Relaxed structures from a DFT study of Mg on Si's site next to Mg on Si's site in SiC (P63mc)

They can include metastable forms and reference structures, such as a clean host or a free molecule. Learned potentials proposed many of the starting structures, and made any amorphous part.

A periodic cell (C80Mg2Si78, net moment 2 μB), relaxed in HSE06:
160
Lattice="-6.1558 10.6622 0 7.6948 -2.6655 -10.0772 -12.3116 -5.3311 0" pbc="T T T"
Si -0.049 -5.349 -10.055
Si -1.539 -2.666 -10.075
Si 1.545 -2.626 -10.055
Si -6.156 -0.015 -10.072
Si -3.069 -0.011 -10.075
Si 0.016 -0.003 -10.073
Si -4.651 2.631 -10.055
Si -1.491 2.599 -10.07
Si 4.617 2.663 -10.075
C -1.531 2.5 -8.263
C 0.233 5.468 -8.289
C -6.161 -5.327 -8.186
C -3.089 -5.326 -8.189
C -7.694 -2.667 -8.185
C -4.622 -2.673 -8.189
C -1.541 -2.667 -8.189
C 4.611 -2.662 -8.186
C 1.521 -2.637 -8.181
C -9.201 0.003 -8.188
C -6.149 -0.006 -8.186
C -3.09 -0.024 -8.19
C 0.013 -0.018 -8.19
C 3.077 0.001 -8.188
C -10.755 2.688 -8.193
C -7.695 2.663 -8.189
C -4.623 2.663 -8.18
C 1.539 2.662 -8.189
C -6.203 5.33 -8.182
C -3.319 5.459 -8.114
Si -4.622 -6.205 -7.558
Si -6.157 -3.555 -7.557
Si -3.082 -3.551 -7.559
Si -0.006 -3.552 -7.555
Si -7.679 -0.895 -7.553
Si -4.615 -0.902 -7.558
Si -1.537 -0.888 -7.563
Si 4.613 -0.885 -7.56
Si -9.23 1.777 -7.556
Si -6.155 1.769 -7.555
Si -3.061 1.763 -7.576
Si -0.014 1.764 -7.57
Si 3.077 1.775 -7.558
Si -7.721 4.437 -7.553
Mg -1.541 4.438 -7.605
Si 1.536 -0.875 -7.548
Si -4.682 4.433 -7.512
Si 1.581 4.429 -7.547
Si -3.102 7.158 -7.517
Si 0.006 7.154 -7.545
C -7.7 -6.216 -5.666
C -9.238 -3.553 -5.665
C -6.155 -3.552 -5.661
C -3.077 -3.553 -5.664
C -10.774 -0.884 -5.66
C -7.693 -0.89 -5.661
C -4.614 -0.892 -5.661
C -1.537 -0.887 -5.669
C 1.534 -0.88 -5.657
C -12.311 1.786 -5.66
C -9.233 1.777 -5.663
C -6.155 1.773 -5.666
C -3.076 1.784 -5.675
C -0.007 1.784 -5.669
C -10.775 4.445 -5.667
C -7.698 4.438 -5.666
C -6.151 7.105 -5.665
C -4.636 4.435 -5.627
C -3.082 7.132 -5.632
C -1.548 4.473 -5.514
Si -6.163 -5.333 -5.053
Si -3.073 0.012 -5.051
Si -9.23 5.329 -5.054
Si -7.7 -2.669 -5.048
Si -4.615 -2.666 -5.036
Si -1.532 -2.664 -5.05
Si -12.323 0.007 -5.024
Si -9.234 0 -5.039
Si -6.152 0 -5.047
Si -0.006 0.012 -5.042
Si 3.074 0.003 -5.039
Si -13.851 2.673 -5.03
Si -10.773 2.667 -5.042
Si -7.69 2.661 -5.045
Si -4.614 2.659 -5.033
Si -1.543 2.687 -5.04
Si 1.53 2.667 -5.044
Si -6.162 5.33 -5.029
Si -3.082 5.34 -5.022
Si -4.621 8.006 -5.031
C -10.776 -2.664 -3.154
C -7.703 -2.672 -3.16
C -6.149 0.005 -3.161
C -3.074 0.012 -3.171
C -0.002 0.006 -3.153
C -10.771 2.663 -3.157
C -7.684 2.659 -3.162
C -12.324 5.32 -3.17
C -9.218 5.318 -3.175
C -7.679 7.991 -3.172
C -9.235 -5.331 -3.149
C -4.608 -2.67 -3.121
C -12.297 0.011 -3.13
C -9.229 0 -3.15
C -13.847 2.665 -3.145
C -4.614 2.661 -3.145
C -1.539 2.663 -3.14
C -6.156 5.331 -3.145
C -3.093 5.341 -3.126
C -4.613 7.999 -3.147
Si -6.173 -1.769 -2.552
Si -10.768 6.177 -2.571
Si -10.775 -4.44 -2.523
Si -7.697 -4.446 -2.526
Si -12.315 -1.772 -2.52
Si -9.241 -1.777 -2.525
Si -3.035 -1.755 -2.526
Si -13.852 0.885 -2.516
Si -10.767 0.89 -2.513
Si -7.69 0.887 -2.526
Si -4.607 0.887 -2.521
Si -1.539 0.895 -2.514
Si -12.309 3.547 -2.523
Si -9.225 3.537 -2.542
Si -15.385 3.553 -2.519
Si -6.151 3.552 -2.521
Si -3.076 3.558 -2.517
Si -7.691 6.219 -2.53
Si -4.62 6.224 -2.508
Si -6.145 8.891 -2.533
C -6.367 -1.664 -0.684
C -9.219 3.503 -0.667
C -10.768 5.924 -0.726
C -9.057 8.98 -0.709
C -10.767 -4.438 -0.627
C -12.313 -1.768 -0.624
C -9.259 -1.775 -0.629
C -13.85 0.883 -0.62
C -10.768 0.885 -0.621
C -7.699 0.894 -0.632
C -4.606 0.886 -0.624
C -1.522 0.918 -0.618
C -12.313 3.527 -0.626
C -15.371 3.553 -0.624
C -6.149 3.554 -0.625
C -3.077 3.556 -0.62
C -13.851 6.216 -0.627
C -7.687 6.217 -0.637
C -4.614 6.223 -0.615
C -6.092 8.897 -0.643
Mg -10.709 7.958 -0.084
Si -7.654 8.019 -0.068
Si -12.306 -5.324 -0.007
Si -13.847 -2.653 0.001
Si -10.79 -2.666 0
Si -12.309 0 0
Si -3.049 0.001 -0.009
Si -16.903 2.665 0
Si -4.611 2.666 0
Si -15.394 5.326 0
Si -6.149 5.334 0.001

A periodic cell (C80Mg2Si78, charge -1, net moment 3 μB), relaxed in HSE06:
160
Lattice="-6.1558 10.6622 0 7.6948 -2.6655 -10.0772 -12.3116 -5.3311 0" pbc="T T T"
C -4.836 -2.538 -8.292
C -1.312 -2.53 -8.29
C -6.162 -5.341 -8.194
C -7.722 -2.665 -8.196
C 1.569 -2.662 -8.193
C 4.621 -2.67 -8.193
C -9.234 -0.002 -8.191
C -6.166 0.012 -8.192
C -3.078 0.001 -8.191
C 0.02 0.029 -8.19
C 3.073 -0.001 -8.19
C -10.792 2.626 -8.194
C -7.677 2.634 -8.192
C -4.615 2.665 -8.19
C -1.541 2.661 -8.189
C 1.536 2.673 -8.193
C -6.148 5.325 -8.188
C -3.07 5.327 -8.188
C -0.006 5.315 -8.189
C -3.079 -5.549 -8.068
Si -6.194 -3.574 -7.557
Si 0.042 -3.57 -7.552
Mg -3.074 -3.541 -7.634
Si -7.698 -0.889 -7.561
Si 1.543 -0.887 -7.556
Si 4.615 -0.892 -7.565
Si -1.523 -0.845 -7.55
Si -9.233 1.777 -7.564
Si -6.152 1.776 -7.555
Si -3.08 1.779 -7.56
Si 0.005 1.795 -7.551
Si 3.062 1.775 -7.557
Si -4.611 4.442 -7.561
Si -1.54 4.435 -7.557
Si 1.54 4.444 -7.558
Si -3.062 7.103 -7.558
Si -0.005 7.089 -7.563
Si -4.648 -6.272 -7.536
Si -4.627 -0.856 -7.549
Si -7.665 4.397 -7.533
C -7.698 -6.221 -5.671
C -9.237 -3.554 -5.665
C -6.155 -3.559 -5.669
C -10.771 -0.89 -5.665
C -7.693 -0.89 -5.669
C -4.617 -0.891 -5.662
C -1.537 -0.887 -5.665
C 1.538 -0.889 -5.664
C -12.315 1.772 -5.671
C -9.233 1.781 -5.669
C -6.153 1.771 -5.661
C -3.081 1.772 -5.669
C 0.002 1.78 -5.661
C -4.612 4.439 -5.664
C -1.539 4.438 -5.666
C -6.15 7.107 -5.661
C -3.076 7.106 -5.664
C -10.791 4.428 -5.639
C -7.674 4.43 -5.637
C -3.075 -3.553 -5.524
Si -6.162 -5.336 -5.033
Si -10.771 -2.664 -5.017
Si -7.692 -2.669 -5.044
Si -4.614 -2.672 -5.029
Si -1.538 -2.668 -5.028
Si -9.233 0.005 -5.048
Si -6.157 -0.005 -5.038
Si -3.078 -0.003 -5.037
Si 0.001 0.001 -5.037
Si 3.08 0 -5.041
Si -10.777 2.658 -5.036
Si -7.691 2.66 -5.035
Si -4.617 2.663 -5.039
Si -1.543 2.661 -5.042
Si -9.234 5.321 -5.044
Si -6.148 5.328 -5.031
Si -3.075 5.327 -5.04
Si 0 5.331 -5.046
Si -4.613 7.998 -5.036
Si -1.537 7.997 -5.044
C -9.227 -5.331 -3.164
C -7.684 -2.67 -3.169
C -12.313 0.01 -3.172
C -9.23 0.013 -3.172
C -6.154 -0.004 -3.151
C -3.079 -0.004 -3.152
C -0.005 -0.003 -3.161
C -13.849 2.671 -3.16
C -7.693 2.668 -3.15
C -4.62 2.664 -3.152
C -1.552 2.658 -3.17
C -3.08 5.329 -3.153
C -10.772 -2.662 -3.131
C -4.623 -2.662 -3.137
C -10.773 2.663 -3.149
C -12.313 5.332 -3.146
C -9.234 5.319 -3.141
C -6.151 5.335 -3.146
C -7.682 8 -3.137
C -4.612 8 -3.149
Si -10.772 -4.461 -2.503
Si -7.698 -4.438 -2.52
Si -12.339 -1.765 -2.517
Si -9.207 -1.763 -2.516
Si -6.158 -1.78 -2.508
Si -3.075 -1.781 -2.518
Si -13.853 0.894 -2.535
Si -10.773 0.884 -2.534
Si -7.689 0.893 -2.53
Si -4.616 0.887 -2.52
Si -1.536 0.889 -2.522
Si -9.235 3.548 -2.516
Si -3.079 3.55 -2.516
Si -15.385 3.561 -2.517
Si -12.311 3.555 -2.521
Si -6.156 3.557 -2.52
Si -10.771 6.218 -2.519
Si -7.697 6.218 -2.52
Si -4.614 6.224 -2.518
Si -6.152 8.888 -2.507
C -10.775 -4.629 -0.675
C -12.494 -1.677 -0.706
C -9.048 -1.67 -0.703
C -6.114 -1.779 -0.616
C -13.885 0.93 -0.645
C -10.772 0.888 -0.637
C -7.65 0.941 -0.641
C -4.61 0.891 -0.627
C -1.538 0.889 -0.63
C -15.374 3.541 -0.625
C -9.238 3.549 -0.621
C -12.31 3.556 -0.625
C -6.16 3.57 -0.627
C -3.12 3.551 -0.624
C -13.85 6.225 -0.626
C -10.77 6.218 -0.622
C -7.703 6.208 -0.625
C -4.622 6.225 -0.626
C -9.22 8.883 -0.623
C -6.172 8.854 -0.618
Mg -10.772 -2.629 -0.09
Si -12.35 0.002 -0.077
Si -9.191 0.01 -0.075
Si -7.681 -2.643 -0.018
Si -6.143 0 -0.009
Si -3.067 0.001 -0.008
Si -16.925 2.671 -0.006
Si -13.855 2.675 -0.006
Si -10.776 2.659 -0.008
Si -7.686 2.689 -0.003
Si -4.633 2.668 -0.004
Si -1.552 2.684 -0.023
Si -15.399 5.321 -0.013
Si -12.317 5.337 -0.006
Si -9.238 5.325 -0.003
Si -6.156 5.339 -0.005
Si -3.087 5.33 -0.013
Si -10.754 7.997 -0.002
Si -7.695 7.981 -0.002
Si -6.148 10.643 -0.013

A periodic cell (C80Mg2Si78, charge -2, net moment 2 μB), relaxed in HSE06:
160
Lattice="-6.1558 10.6622 0 7.6948 -2.6655 -10.0772 -12.3116 -5.3311 0" pbc="T T T"
Si -9.208 0.009 -10.075
Si -6.153 -0.011 -10.074
Si -3.068 -0.005 -10.076
Si -4.648 2.644 -10.06
Si -1.493 2.617 -10.058
Si 1.539 2.672 -10.072
Si 4.613 2.663 -10.076
C -1.542 2.487 -8.255
C 0.169 5.432 -8.265
C -6.161 -5.327 -8.187
C -3.09 -5.319 -8.19
C -7.694 -2.667 -8.186
C -4.623 -2.674 -8.19
C -1.539 -2.665 -8.191
C 4.617 -2.666 -8.187
C 1.525 -2.641 -8.191
C -9.189 0.001 -8.187
C -6.145 -0.007 -8.187
C -3.093 -0.028 -8.189
C 0.015 -0.016 -8.19
C 3.078 0.001 -8.189
C -10.752 2.701 -8.19
C -7.694 2.666 -8.192
C -4.626 2.663 -8.181
C 1.537 2.67 -8.189
C -6.205 5.33 -8.192
C -3.289 5.432 -8.052
Si -4.618 -6.209 -7.563
Si -6.159 -3.557 -7.558
Si 0.002 -3.556 -7.564
Si -3.078 -3.549 -7.562
Si -7.682 -0.889 -7.557
Si -4.614 -0.902 -7.558
Si -1.535 -0.886 -7.566
Si 1.535 -0.885 -7.561
Si 4.615 -0.896 -7.566
Si -9.233 1.778 -7.566
Si -6.155 1.772 -7.559
Si -3.062 1.763 -7.577
Si -0.02 1.77 -7.573
Si 3.068 1.78 -7.564
Si -7.717 4.444 -7.564
Mg -1.504 4.438 -7.593
Si 1.546 4.473 -7.58
Si 0.025 7.103 -7.581
Si -4.681 4.442 -7.517
Si -3.1 7.143 -7.527
C -7.7 -6.217 -5.669
C -9.239 -3.553 -5.669
C -6.155 -3.552 -5.662
C -3.077 -3.551 -5.666
C -10.776 -0.881 -5.669
C -7.694 -0.89 -5.663
C -4.616 -0.893 -5.662
C -1.538 -0.887 -5.67
C 1.533 -0.883 -5.663
C -12.31 1.78 -5.67
C -9.234 1.778 -5.667
C -6.158 1.771 -5.668
C -3.08 1.779 -5.672
C -0.009 1.784 -5.668
C -10.775 4.446 -5.667
C -7.7 4.44 -5.67
C -6.151 7.104 -5.668
C -4.643 4.43 -5.624
C -3.08 7.129 -5.632
C -1.557 4.456 -5.497
Si -6.163 -5.333 -5.053
Si -10.779 2.662 -5.05
Si 1.527 2.674 -5.054
Si -9.232 5.33 -5.052
Si -7.702 -2.668 -5.045
Si -4.614 -2.664 -5.027
Si -1.53 -2.665 -5.048
Si -9.241 -0.002 -5.045
Si -6.155 -0.002 -5.041
Si -3.075 0.01 -5.047
Si -0.005 0.014 -5.045
Si 3.073 0.002 -5.045
Si -13.845 2.666 -5.041
Si -7.694 2.662 -5.047
Si -4.617 2.658 -5.034
Si -1.548 2.691 -5.032
Si -6.163 5.329 -5.029
Si -3.077 5.329 -5.025
Si -0.023 5.328 -5.035
Si -4.616 8.002 -5.035
C -9.236 -5.332 -3.154
C -10.778 -2.662 -3.158
C -7.704 -2.671 -3.165
C -9.23 0.001 -3.152
C -6.151 0.002 -3.162
C -3.075 0.007 -3.168
C -0.001 0.006 -3.157
C -10.771 2.665 -3.16
C -7.686 2.661 -3.163
C -12.323 5.324 -3.17
C -9.22 5.324 -3.173
C -7.675 7.992 -3.173
C -4.611 7.998 -3.152
C -4.61 -2.664 -3.128
C -12.298 0.011 -3.131
C -13.844 2.665 -3.149
C -4.616 2.659 -3.144
C -1.542 2.653 -3.131
C -6.159 5.332 -3.143
C -3.098 5.342 -3.123
Si -10.77 6.194 -2.562
Si -10.776 -4.438 -2.525
Si -7.697 -4.441 -2.526
Si -12.319 -1.773 -2.521
Si -9.24 -1.778 -2.52
Si -6.177 -1.771 -2.505
Si -3.034 -1.762 -2.509
Si -13.853 0.884 -2.519
Si -10.768 0.89 -2.514
Si -7.688 0.886 -2.52
Si -4.611 0.88 -2.518
Si -1.54 0.889 -2.507
Si -12.309 3.55 -2.523
Si -9.227 3.543 -2.539
Si -15.384 3.552 -2.522
Si -6.152 3.553 -2.519
Si -3.077 3.556 -2.516
Si -7.692 6.226 -2.517
Si -4.621 6.225 -2.506
Si -6.14 8.892 -2.525
C -6.309 -1.708 -0.675
C -9.221 3.517 -0.664
C -10.767 5.945 -0.718
C -6.081 8.9 -0.656
C -9.034 8.973 -0.701
C -10.766 -4.433 -0.63
C -12.32 -1.767 -0.624
C -9.271 -1.777 -0.627
C -13.852 0.884 -0.62
C -10.77 0.89 -0.621
C -7.699 0.904 -0.628
C -4.61 0.879 -0.625
C -1.52 0.917 -0.614
C -12.313 3.532 -0.626
C -15.365 3.556 -0.627
C -6.15 3.555 -0.625
C -3.082 3.554 -0.619
C -13.854 6.222 -0.631
C -7.683 6.226 -0.63
C -4.614 6.226 -0.614
Si -12.301 -5.328 -0.004
Si -13.85 -2.656 0
Si -10.789 -2.659 -0.003
Si -7.715 -2.649 -0.009
Si -12.31 0.002 -0.002
Si -9.231 0 -0.005
Si -6.163 -0.008 -0.007
Si -3.049 -0.012 -0.009
Si -7.686 2.663 0.001
Si -4.617 2.655 -0.002
Si -15.389 5.334 -0.005
Mg -10.712 8.001 -0.036
Si -7.631 8.038 -0.009

A periodic cell (C80Mg2Si78, charge -3, net moment 1 μB), relaxed in HSE06:
160
Lattice="-6.1558 10.6622 0 7.6948 -2.6655 -10.0772 -12.3116 -5.3311 0" pbc="T T T"
Mg -4.662 2.719 -10.066
Mg -3.138 5.349 -10.058
C -6.16 -5.328 -8.19
C -3.084 -5.33 -8.191
C -7.695 -2.666 -8.189
C -4.616 -2.658 -8.192
C -1.537 -2.659 -8.188
C 1.537 -2.668 -8.19
C 4.612 -2.67 -8.186
C -9.229 0.001 -8.191
C -6.152 0.008 -8.193
C -3.074 0.011 -8.189
C 0.002 0.005 -8.186
C 3.076 -0.004 -8.19
C -10.78 2.663 -8.188
C -7.696 2.667 -8.199
C -1.532 2.668 -8.183
C 1.544 2.666 -8.187
C -6.158 5.334 -8.194
C 0.001 5.328 -8.185
C -4.615 2.679 -7.988
C -3.083 5.327 -7.982
Si -4.62 -6.221 -7.564
Si -6.152 -3.551 -7.561
Si 0.004 -3.564 -7.565
Si -3.076 -3.549 -7.567
Si -7.685 -0.879 -7.566
Si -4.613 -0.873 -7.565
Si -1.544 -0.881 -7.562
Si 1.534 -0.9 -7.563
Si 4.615 -0.898 -7.563
Si -9.226 1.783 -7.568
Si -0.005 1.783 -7.554
Si 3.077 1.774 -7.561
Si -7.68 4.443 -7.576
Si 1.538 4.448 -7.561
Si -0.009 7.102 -7.559
Si -6.136 1.796 -7.544
Si -3.092 1.799 -7.54
Si -4.608 4.44 -7.504
Si -1.558 4.45 -7.535
Si -3.084 7.084 -7.535
C -7.695 -6.216 -5.669
C -9.236 -3.557 -5.672
C -6.153 -3.55 -5.671
C -3.077 -3.552 -5.675
C -10.767 -0.888 -5.661
C -7.694 -0.887 -5.675
C -4.614 -0.881 -5.669
C -1.538 -0.889 -5.665
C 1.533 -0.889 -5.667
C -12.314 1.776 -5.66
C -9.234 1.777 -5.671
C 0.006 1.775 -5.656
C -10.774 4.443 -5.674
C -7.684 4.436 -5.681
C -6.153 7.107 -5.663
C -6.175 1.767 -5.643
C -3.054 1.773 -5.634
C -1.516 4.431 -5.626
C -4.633 4.455 -5.599
C -3.079 7.134 -5.634
Si -7.697 -2.663 -5.051
Si -9.216 5.323 -5.071
Si -6.158 -5.328 -5.036
Si -10.77 -2.666 -5.036
Si -4.615 -2.657 -5.037
Si -1.534 -2.669 -5.045
Si -12.307 -0.001 -5.026
Si -9.228 0.002 -5.04
Si -6.158 0.004 -5.038
Si -3.074 0.006 -5.033
Si -0.003 -0.002 -5.037
Si 3.072 -0.004 -5.045
Si -13.854 2.671 -5.032
Si -10.77 2.666 -5.045
Si -7.693 2.664 -5.038
Si -4.62 2.665 -5.046
Si -1.531 2.663 -5.017
Si -6.156 5.331 -5.024
Si -3.077 5.336 -5.043
Si -4.618 7.999 -5.03
C -9.247 -5.337 -3.172
C -7.707 -2.659 -3.191
C -4.617 -2.655 -3.157
C -9.23 0.004 -3.152
C -6.154 0.004 -3.165
C -3.079 0.001 -3.157
C -13.85 2.667 -3.157
C -10.759 2.669 -3.168
C -7.69 2.667 -3.15
C -12.32 5.331 -3.157
C -9.2 5.316 -3.214
C -7.688 7.989 -3.166
C -10.776 -2.664 -3.148
C -12.302 0.008 -3.137
C -0.008 -0.003 -3.148
C -4.614 2.659 -3.144
C -1.534 2.665 -3.132
C -6.154 5.333 -3.137
C -3.069 5.333 -3.142
C -4.619 7.997 -3.143
Si -10.734 6.201 -2.576
Si -10.778 -4.446 -2.513
Si -7.72 -4.42 -2.513
Si -12.311 -1.772 -2.509
Si -9.232 -1.775 -2.509
Si -6.186 -1.77 -2.509
Si -3.062 -1.775 -2.504
Si -13.848 0.896 -2.51
Si -10.763 0.901 -2.509
Si -7.687 0.89 -2.513
Si -4.619 0.879 -2.518
Si -1.548 0.885 -2.507
Si -12.304 3.544 -2.506
Si -15.384 3.558 -2.52
Si -9.226 3.561 -2.527
Si -6.151 3.552 -2.518
Si -3.08 3.553 -2.517
Si -7.693 6.218 -2.522
Si -4.61 6.219 -2.516
Si -6.159 8.88 -2.51
C -10.581 6.116 -0.789
C -6.352 -1.68 -0.704
C -12.298 3.401 -0.69
C -14.042 6.337 -0.709
C -9.083 8.953 -0.687
C -10.824 -4.443 -0.621
C -12.33 -1.764 -0.619
C -9.3 -1.743 -0.62
C -13.865 0.874 -0.618
C -10.759 0.888 -0.618
C -7.707 0.922 -0.62
C -4.626 0.877 -0.624
C -1.549 0.911 -0.615
C -9.214 3.541 -0.63
C -3.09 3.548 -0.62
C -15.377 3.562 -0.629
C -6.148 3.554 -0.621
C -7.649 6.219 -0.626
C -4.6 6.221 -0.621
C -6.124 8.879 -0.618
Si -10.796 -2.66 -0.006
Si -7.746 -2.64 -0.037
Si -12.308 0.014 -0.006
Si -9.239 0.009 -0.004
Si -6.187 -0.015 -0.02
Si -3.076 -0.021 -0.012
Si -0.023 -0.002 -0.003
Si -4.621 2.648 -0.004
Si -16.905 2.674 -0.006
Si -13.824 2.672 -0.017
Si -10.781 2.673 -0.015
Si -7.695 2.671 -0.002
Si -1.546 2.674 -0.002
Si -9.185 5.316 -0.008
Si -6.135 5.333 -0.003
Si -3.075 5.323 -0.001
Si -15.401 5.363 -0.025
Si -7.688 8.008 -0.012
